First-principles data

compound  system  method  remark  quadrupole coupling C_Q of ⁶⁷Zn [MHz]
a-InGaZnO₄ model prepared by cooling at 3 K/ps  Zn atom (bonded to 4 O; 3.21 Å from the defect) at an O vacancy (charge 0; the missing O was bonded to 1 Ga and 2 Zn; nearest metals Zn at 1.5 Å, Ga at 1.7 Å, Zn at 1.9 Å, Zn at 3.2 Å and Zn at 3.5 Å)  HSE06 on r²SCAN geometries  such values missed their lab check; a learned potential made the glass  -30.9